Calculated properties

zinc-blende GaSb, H_i migration, +1 charge state by CCSD(T) embedded in RPA+ (remark: The region's orbitals weren't clearly set apart from the rest in both structures, so the two regions may not be alike) -> three-dimensional diffusion barrier 0.53 eV